La2CF2 [P-3m1, trigonal] by DFT-HSE06 → calculated minimum direct band gap 1.594 eV, hole effective mass (harmonic mean over directions) 2.242 m_0